Ca2RuNi2 in Immm was studied in PBEsol, where its volume equals 18 Å³ per atom.
Hf2TiAlC4 in Pmmm was studied in r²SCAN, where its resistivity at 300 K equals 29 μΩ cm.
HfTeSe in C2/m (at 6 GPa) was studied in SCAN+rVV10, where its density of states within about 0.2 eV of the Fermi level equals 0.155 states/eV per atom.
Ca2RhLiN in #123 was studied in PBEsol, where its elastic constant C33 equals 286.9 GPa, its elastic constant C44 equals 31.18 GPa, its Drude plasma energy (mean over directions) equals 4.064 eV, its Drude plasma energy (in the basal plane) equals 2.592 eV, its Drude plasma energy (along c) equals 6.009 eV and its resistivity times mean free path, ρλ (mean over directions) equals 14.79 10⁻¹⁶ Ω m².
Within HSE06, KScSTe in #160 is found to have a calculated band gap of 1.6 eV.
α-Zn2V2O7 was studied in PBEsol, where its lowest optical phonon at the zone centre (negative if imaginary) equals 72.30 cm⁻¹, its mean electronic relative permittivity equals 4.477 and its long-wavelength refractive index (mean over directions) equals 2.116.
Within BEEF-vdW, LaAg3Ga in Cm is found to have a density of states within about 0.2 eV of the Fermi level of 0.509 states/eV per atom.
Within LDA, CoNi2Si3P6 in C2 (remark: doubtful: it includes the strain energy of another functional's geometry) is found to have an energy of mixing from NiSiP2 and CoSiP2 in the P-4m2 structure of 1.574 meV/atom.
Zr2Ta2Cu in #139 was studied in PBEsol, where its calculated band gap equals 0.0 eV.
Al2Te2BrI in #8 was studied in rVV10 (remark: without LO-TO splitting), where its highest zone-center phonon frequency equals 405 cm⁻¹.
SrCuSi3 in #107 was studied in OFR2, where its density of states within about 0.2 eV of the Fermi level equals 0.194 states/eV per atom.
Within PBEsol, HgBe5S3Se3 in #156 is found to have a lowest optical phonon at the zone centre (negative if imaginary) of 28.13 cm⁻¹, a mean electronic relative permittivity of 6.467 and a long-wavelength refractive index (mean over directions) of 2.543.
Within LDA, CuRh2 in #164 is found to have a volume of 13 Å³ per atom.
Within r²SCAN, Hf2GaN in #160 (at 7.5 GPa) is found to have a resistivity times mean free path, ρλ (in the basal plane) of 13.31 10⁻¹⁶ Ω m² and a resistivity times mean free path, ρλ (along c) of 22.63 10⁻¹⁶ Ω m².
ZrTiN2O in #42 was studied in LDA, where its calculated band gap equals 0.9 eV.
Sc8Si5C in I-4 was studied in PBEsol, where its formation energy equals -0.7 eV per atom.